Calculated properties

Crystal  Space group  Theory  Result
gallium ruthenium oxide (GaRuO4)  I41md  DFT-HSE06  theoretical band gap 1.48 eV
barium manganese selenide (BaMn3Se4)  Ama2  DFT-r2SCAN  theoretical least direct gap 2.08 eV